Calculated properties

compound & case & functional & remark & mean energy of formation per adsorbate from H$_2$O(g) and H$_2$(g) at 13.0 per nm² [eV] \\
\hline
an adlayer of OH on Al/Cu-terminated η2-CuAl(001) (axes b < c < a) & 1.23 nm² cell & r2SCAN+rVV10//rev-vdW-DF2 & not checked against measurements; the surface itself rearranges; at best metastable in rev-vdW-DF2; may be far too high, as forms that rebuild the surface were set aside & -1.31 \\